Ti₄Ba₄P₇N (#121)
functional: HSE
remark: doubtful: it includes the strain energy of another functional's geometry
ΔH_mix relative to BaTiN₂ (P4/nmm) and BaTiP₂ (P4/nmm): 50.61 meV per atom